DFT results

r2SCAN+rVV10 gives AlCsGd2O10Ta2 in P2_1/c, #14 an E_form of -3.4 eV/atom. r²SCAN gives C7Ti8 in P4_332, #212 a compression modulus of 224 GPa. r2SCAN+rVV10 gives a (110) slab of ordered InSb0.5P0.5 in I-42d, #122 an IP of 5.1 eV. r²SCAN gives Be4O5Zn in Cmc2_1, #36 an E_form of -2.7 eV/atom. r²SCAN predicts that a (001) slab of Cu7MgV10 in C2/m, #12 has a work function of 3.7 eV. r²SCAN gives AcSi3 in R-3m a computed E_gap of 0.0 eV. HSE06 predicts that Fe4Se9Sn in P-1, #2 has a computed E_g (direct) of 1.36 eV. r2SCAN+U gives Al7Cr7O48Sb8SnTl in C2, #5 a volume of 10 A^3/atom. r2SCAN+rVV10 predicts that AlS2Tl in C2/c, #15 has a shear modulus G of 12 GPa and a Young modulus of 33 GPa. GGA-PBEsol predicts that CGa2NiW3 in Fd-3m, #227 has a compression modulus of 275 GPa. r2SCAN+rVV10 predicts that Ni3ZnC in Pm-3m has a compression modulus of 220 GPa. r²SCAN predicts that germanium disulphide (GeS2) in P4_2/nmc, #137 has a mass density of 3.26 g cm⁻³, a decomposition energy ΔE_d (compound minus competing phases) of 40 meV atom⁻¹ and an E_coh per atom of 3.60 eV/atom. Experimentally, GeS2 (orthorhombic, Fdd2) has a density of 2.94 g/cm³ (single crystal). Experimentally, GeS2 (phase not stated) has a cohesive energy of 3.63 eV per atom (heats of formation). r²SCAN gives the (101) surface of Ni4OsPt10Zn in P4/mmm (remark: on the Ni2OsPt5 side of (101), O next to Os, H to Pt) a r²SCAN barrier height E_b for dissociative chemisorption of gaseous H2O of 0.03 eV, a r2SCAN activation energy for dissociation of adsorbed H2O of 0.70 eV, an E_TS for H2O dissociation in r2SCAN of 0.03 eV and a r2SCAN dissociative adsorption energy of H2O (adjacent fragments) of -0.50 eV. r²SCAN gives AlCo2Nb in P4/mmm, #123 a computed E_gap of 0.0 eV. r²SCAN gives a (110) slab of B2BeIr5Mg2 in P4/mbm, #127 a work function of 4.5 eV. HSE06 predicts that AlBa2InO5 in I4/mmm, #139 has a computed E_g (direct) of 4.41 eV, a mass density of 5.97 g cm⁻³ and a decomposition energy ΔE_d (compound minus competing phases) of 26 meV atom⁻¹.